First-principles data

polar orthorhombic HfO2 (space group 29) with a cation-site Sn fraction of 6.25% (zero stress, one Hf30Sn2O64 special quasirandom structure (SQS)) was studied in HSE06 hybrid DFT (remark: not checked against measurements), where its one third of the trace of the optical dielectric tensor equals 4.41. yttrium and fluorine co-doped monoclinic HfO2 (P21/c) with cation-site and anion-site dopant fractions of 6.25% and 3.12% respectively (zero stress, one Hf30Y2O62F2 special quasirandom structure (SQS)) was studied in r2SCAN meta-GGA (remark: not checked against measurements), where its one third of the trace of the optical dielectric tensor equals 4.45. tetragonal (P42/nmc) ZrO2 with N on 3.12% of the anion sites and compensating vacancies on 1.56% of the O sites (clamped to the polar phase's (001) plane at -2% biaxial strain, in its own lowest orientation, Zr32O61N2 cell) was studied in DFT (PBEsol) (remark: not checked against measurements), where its one third of the trace of the optical dielectric tensor equals 5.71. P21/c ZrO2 co-doped with 12.5% Y and 6.25% Ti on the cation sublattice, charge-compensated by vacancies on 3.12% of O sites (zero stress, one Zr26Y4Ti2O62 special quasirandom structure (SQS)) was studied in DFT (PBEsol) (remark: not checked against measurements), where its one third of the trace of the optical dielectric tensor equals 5.18.